Computed values

DFT-r2SCAN predicts that an In atom (bonded to 5 O and 1 H; to 6 O without the defect; 2.32 Å from the defect) at an O vacancy holding one H (charge -1; as H on metal; the missing O was bonded to 3 In and 1 Ga; nearest metals Ga at 1.7 Å, In at 2.4 Å, In at 2.6 Å, In at 2.9 Å and In at 3.4 Å) in amorphous In-Ga-Zn-O (In:Ga:Zn = 3:1:1) (remark: such values missed their lab check, which had only other elements; a learned potential made the glass; it may ionize in a larger cell; metals trap two of the electrons, and in HSE06 such forms are almost never as stable as charge +1; includes a lasting rearrangement of the glass) has a quadrupole coupling C_Q of ¹¹⁵In of -241 MHz and a field-gradient asymmetry η of 0.61.

DFT-r2SCAN predicts that an In atom (bonded to 6 O; to 5 O without the defect; 2.53 Å from the defect) at interstitial H (charge +1; as a hydroxyl; nearest metals Zn at 2.3 Å, In at 2.5 Å, Zn at 2.6 Å, Ga at 2.6 Å and Zn at 2.8 Å) in glassy InGaZnO4 (remark: such values missed their lab check, which had only other elements; a learned potential made the glass) has a quadrupole coupling C_Q of ¹¹⁵In of -222 MHz and a field-gradient asymmetry η of 0.30.